First-principles data

| Formula | System | Functional | Remark | Surface deformation energy [eV] | E_def(adsorbate) [eV] | Interaction energy of the deformed adsorbate and surface [eV] | non-local van der Waals contribution to the adsorption energy [eV] | ΔZPVE upon adsorption [eV] | Highest-frequency harmonic mode of the adsorbate [cm-1] |
|---|---|---|---|---|---|---|---|---|---|
| NO adsorbed on amorphous SiO2 with 4.1 Si-CH3 per nm² | coverage 0.69 per nm², intact | r²SCAN+rVV10 | one small patch, and a learned potential made the glass; at best metastable, as a reacted form is lower in r2SCAN+rVV10 | 0.00 | 0.00 | -0.24 | -0.17 | 0.02 | 1943 |